Simulation summary

| Compound | Space group | System | Theory | Result | experiment |
|---|---|---|---|---|---|
| Np1 O1 S1 | P4/nmm | - | r2SCAN meta-GGA | shear modulus 70.5 GPa; Young's modulus 181 GPa; Poisson ratio 0.28; density 9.65 g/cm³; hydrostatic bulk modulus 137 GPa; universal anisotropy index 0.11 | density 9.71 g/cm³ (tetragonal) |
| C15H16AgN3O3S | P-1 | - | r²SCAN+rVV10 shifted to the HSE06 gap | refractive index at 589 nm (at 29° from a) 1.59; refractive index at 589 nm (at 48° from b) 1.97; refractive index at 589 nm (at 27° from c) 2.07 | - |
| Fe2 Ir1 Pt6 | Fmmm | 193Ir Mössbauer spectroscopy | r2SCAN meta-GGA | isomer shift against Ir metal (Ir) -0.13 mm/s | - |
| Mg2 Pd9 V1 | P4/mmm | - | r2SCAN meta-GGA | states at the Fermi level 0.84 per eV per atom | - |
| Cs1 O4 Rb2 V1 | Pmn21 | - | r2SCAN meta-GGA | volume 23.2 Å³ per atom | - |
| Au1 Ga3 Mg3 Pd2 | P-62m | - | r2SCAN meta-GGA | interband ε2 (0.5 eV) 77; interband ε2 (0.75 eV) 61; interband ε2 (1 eV) 52; interband ε2 (1.25 eV) 36; interband ε2 (1.5 eV) 35; interband ε2 (2 eV) 15 | - |
| Br1 Mo1 O4 Pr1 | P-1 | - | r2SCAN meta-GGA | formation energy -2.62 eV per atom | - |
| Mg2 Pd5 Sc1 | I4/mmm | - | r2SCAN meta-GGA | quadrupole coupling size (Mg) 2.31 MHz; highest NQR line (Mg) 0.692 MHz | - |
| ScSeS | P21 | - | r2SCAN meta-GGA | interband ε2 (0.5 eV) 0.02; interband ε2 (0.75 eV) 0.02; interband ε2 (1 eV) 0.03; interband ε2 (1.25 eV) 0.17; interband ε2 (1.5 eV) 0.30; interband ε2 (2 eV) 0.96 | - |
| Cd1 Np1 O4 | Cmmm | - | r²SCAN+U | largest spin moment within a sphere 0.96 μB | - |
| Ga1 Ir1 Ni1 Ti1 | F-43m | - | r2SCAN meta-GGA | electron effective mass 1.20 electron masses | - |
| C11H12ClN3O | P-1 | - | r²SCAN+rVV10 | mean Bader charge (C) 0.29 e; mean Bader charge (H) 0.23 e; mean Bader charge (O) -1.23 e; mean Bader charge (N) -1.31 e; mean Bader charge (Cl) -0.76 e | - |